With DFT-r2SCAN, we obtain for the (100) face of tetragonal cerium magnesium silicide CeMg2Si2 (space group P4/mmm) a workfunction of 3.2 eV.

Calculations on the (001) face of tetragonal calcium cobalt germanide CaCo2Ge2 (space group I4/mmm) (another termination, nonmagnetic calculation) with r²SCAN+rVV10 yield a workfunction of 2.1 eV.